We ran r2SCAN+rVV10 on the reaction W-O + HBr → W-Br + H-O of one molecule with one W-O bond in amorphous WO3 (at one 1.7 Å bond picked for a low transition state, with the attacked W bonded to 5 O, and the leaving O to 1 W, at the transition state) (remark: a learned potential made the glass; its cells are open ones, with large voids; the attacked bond doesn't fully break) and found that its internuclear distance r between the attacked tungsten and the leaving oxygen is 1.75 Å, its r(W_attacked–Br_molecule) is 3.88 Å, its distance between the Br of the molecule and the transferred H is 1.53 Å and its distance d(O–H) between the leaving and transferred atoms is 1.46 Å.